Simulation summary

* 2H-AuAlO2 (P6_3/mmc): HSE06+BSE refractive index at 589 nm including excitonic effects 3.325